Simulation summary

When YAgMnCl<sub>6</sub> (yttrium silver manganese chloride) [P-31c, no. 163] is calculated with r2SCAN+U+rVV10, the nearest neighbours (Mn–Cl) is 2.54 Å, the nearest neighbours (Y–Cl) is 2.64 Å and the nearest neighbours (Ag–Cl) is 2.75 Å.
When RbAuTe (rubidium gold telluride) [Pmma, no. 51] is calculated with r2SCAN+rVV10, the nearest neighbours (Au–Te) is 2.62 Å and the nearest neighbours (Rb–Au) is 3.59 Å.
When orthorhombic barium iodide [Pnma, no. 62] is calculated with r2SCAN+rVV10, the nearest neighbours (Ba–I) is 3.44 Å.
When C<sub>6</sub>H<sub>9</sub>N<sub>2</sub>O<sub>5</sub>P [Cc, no. 9] is calculated with r2SCAN+rVV10, the nearest neighbours (H–O) is 1.01 Å, the nearest neighbours (H–N) is 1.02 Å, the nearest neighbours (C–H) is 1.08 Å, the nearest neighbours (C–O) is 1.24 Å, the nearest neighbours (C–C) is 1.38 Å and the nearest neighbours (P–O) is 1.51 Å.
We ran r²SCAN on LaPtSn<sub>2</sub> intermetallic [Immm, no. 71] and found that its nearest neighbours (Pt–Sn) is 2.66 Å, its nearest neighbours (La–Sn) is 3.26 Å and its nearest neighbours (La–Pt) is 3.48 Å.
When PbAlAtO6 [P312] is calculated with r²SCAN, the nearest neighbours (Al–O) is 1.92 Å, the nearest neighbours (At–O) is 2.00 Å and the nearest neighbours (Pb–O) is 2.56 Å.
When La8InBi5 [I-4] is calculated with r2SCAN+rVV10, the nearest neighbours (La–In) is 3.23 Å and the nearest neighbours (La–Bi) is 3.27 Å.
When monoclinic CaWBO5 [C2/c] is calculated with r2SCAN+U, the nearest neighbours (B–O) is 1.49 Å, the nearest neighbours (W–O) is 1.90 Å and the nearest neighbours (Ca–O) is 2.23 Å.